Computed values

Formula  Space group  Case  Theory  Calculated energy band gap [eV]
RuPb₂  I4/mcm, No. 140  4.5 GPa  r2SCAN+SOC  0.00
PbLaAgSeTe₂  Cmcm, No. 63  -  CAM-B3LYP  4.28
Ca₂CuNiGe₂  P4̄m2, No. 115  -  HISS  0.00
As₄O₂Se₃S  P1, No. 1  -  HISS  1.20